First-principles data

Compound, Space group, Method, Energy of formation [eV per atom]
CaHfGe2, P21/m, r²SCAN, -0.69
Cu4MgO5, I4/m, r²SCAN, -1.08
K2NiF4-type Ca2GeO4, -, r²SCAN, -2.70
K3Na2Hf3Ti4Te14, P-3m1, r²SCAN, -1.01
Y2Si, I4/mmm, r²SCAN, -0.48
CaTiVCoCu, P4/nmm, r²SCAN, 0.03
Li24Zr6O19(O2)5, P1, r²SCAN+rVV10, -2.44
MnFeN, P31m, LDA, -0.38
Ta4V13Cr3B16, Pmmm, r²SCAN, -0.77
Sr2HgPb, P4/mmm, r²SCAN, -0.67
Fe4O7, C2/c, r²SCAN+U, -1.41
Li4MnSi2O7, Cc, HSE06, -2.54